{"formula": "monoclinic HfO2", "sg": "P21/c", "case": "Nb on Hf's site next to Y on Hf's site", "xc": "r2SCAN", "E_bind for Nb(Hf)^{1+} + Y(Hf)^{1-} ⇌ (Nb(Hf)-Y(Hf))^{0} (positive if bound) [eV]": 0.33, "E_bind for Nb(Hf)^{0} + Y(Hf)^{1-} ⇌ (Nb(Hf)-Y(Hf))^{1-} (positive if bound) [eV]": 0.08, "E_bind for Nb(Hf)^{1-} + Y(Hf)^{1-} ⇌ (Nb(Hf)-Y(Hf))^{2-} (positive if bound) [eV]": -0.15}